With PBEsol, we obtain for BaMn2Bi2 [P21/m] (remark: not the ground state) a bulk modulus of 42 GPa.
With HSE06, we obtain for S_Cl (3-fold site) in K4W2OCl10 [Fmmm] (1 out of 20) (remark: doubtful: the cells may differ in a second way, such as a distortion that only some of them made, so their differences needn't come from the stated change) an electronic DOS in a window of about ±0.4 eV centered on the Fermi energy of 0.242 states/eV per atom.
With r²SCAN+rVV10, we obtain for a (010) slab of antipolar orthorhombic ZrO2 (10.0 Å thick layer) (remark: doubtful: it includes the strain energy of another functional's geometry) a specific surface energy of 2.13 J m-2. As measured, ZrO2 (monoclinic, P21/c) has a mean surface energy of 2.9 J/m² (surface enthalpy, hydrated surface, averaged over facets, calorimetry on nanoparticles).
With r2SCAN, we obtain for MgScCu2 [Fm-3m] an electronic DOS in a window of about ±0.4 eV centered on the Fermi energy of 0.592 states/eV per atom.
With HSE06, we obtain for a (110) slab of HfZr3VN5 [I4mm] (4.5 Å thick layer) (remark: not the ground state; doubtful: it includes the strain energy of another functional's geometry) a specific surface energy of 1.61 J m-2.
With r²SCAN+D3(BJ)-ATM, we obtain for a (001) slab of Au5Zn2 [C2/c] (7.3 Å thick layer) (remark: doubtful: it includes the strain energy of another functional's geometry) a specific surface energy of 1.07 J m-2.
Calculations on the (11-20) surface of CoCu5Sn6 [R-3] (10.6 Å film) with PBEsol yield a work function Φ of 4.39 eV.
Calculations on the (010) surface of Ta2WMo2 [Fmm2] (6.8 Å film) with HSE06 yield an electronic DOS in a window of about ±0.2 eV centered on the Fermi energy of 0.758 states/eV per atom.
Calculations on Ti_Sr in Sr2SnO4 [Cmce] (1 out of 8) with HSE06 yield an average distance from the impurity site to the 8 nearest atoms of 2.314 Å and a relative change in mean atomic volume of 2.737 %.
Calculations on Zn_Sn in 1T-SnSe2 (1 out of 9) with HSE06 yield a calculated maximum gap around the Fermi energy of 0.973 eV and a calculated energy gap between occupied and unoccupied states of 0.000 eV. In experiments on undoped SnSe2 (P-3m1), the band gap is 1.0 eV.
With AM05, we obtain for W_V in V3Co [Pm-3n] (1 out of 24) an electronic DOS in a window of about ±0.4 eV centered on the Fermi energy of 1.113 states/eV per atom.
Calculations on a (010) slab of Ba2Se3 [P-1] (4.9 Å thick layer) with PET-OMat-S+D3(BJ) (machine-learned potential) yield a specific surface energy of 0.57 J m-2.
Calculations on V_Si (q = 0) (next to 1 C) in GeSi6C [Amm2] (64-atom supercell, elemental reference states) with r²SCAN+rVV10 yield a formation enthalpy of 2.07 eV.
With B3LYP+SOC, we obtain for Se_i (q = 0) in HgZnSe2 [Pmn21] (32 atoms per supercell) a calculated maximum gap around the Fermi energy of 1.024 eV and a calculated energy gap between occupied and unoccupied states of 1.024 eV.
With r2SCAN, we obtain for Se_Br (4-fold site) in RbBr2Cl [P-1] (1 out of 12) a total spin moment ms of the cell of 1 μB and a largest local spin magnetic moment μ_spin of 0.318 μB.
With PBEsol, we obtain for a (11-20) slab of Ca2AuO2Br [R-3m] (5.7 Å thick layer) an electron affinity of 2.03 eV.
With LDA, we obtain for a (100) slab of Pb2Sn2SeTe3 [C2/m] (21.8 Å thick layer) an electron affinity of 4.60 eV.
Calculations on In2F3 [C2/m] with AM05 yield a CBM effective mass of 0.62 m_0.
Calculations on Au substituting for Zn in BaLa2ZnO5 [I4/mcm] (1 in 4) with PBEsol+D3(BJ) (remark: doubtful: it includes the strain energy of another functional's geometry) yield a ΔE_sub of 4.58 eV.
Calculations on Ta2W3S10 [Cm] with vdW-DF-C09 (remark: doubtful: it includes the strain energy of another functional's geometry) yield a formation energy of -1.15 eV atom⁻¹.
Calculations on Ag_Sr (site 2 of 2) in α-SrSiO3 [C2/c] (1 out of 6) with HSE06 yield a lattice parameter a of 12.32 Å, a unit-cell edge length b of 6.988 Å, a unit cell dimension c of 11.05 Å, an average distance from the impurity site to the 8 nearest atoms of 2.603 Å and a relative change in mean atomic volume of -2.504 %.
Calculations on CaRh2Ge2 [I4/mmm] with vdW-DF2 yield an electronic DOS in a window of about ±0.4 eV centered on the Fermi energy of 0.435 states/eV per atom.
Calculations on KLaZr2O6 [I-42m] with r2SCAN yield a formation energy of -3.53 eV atom⁻¹.
Calculations on a thin (110)-oriented layer of Ta4Rh (~10 Å slab cut parallel to {310} of the cubic parent structure, with Ti occupying the outermost Ta sites) with PBEsol yield an electronic DOS in a window of about ±0.2 eV centered on the Fermi energy of 1.194 states/eV per atom.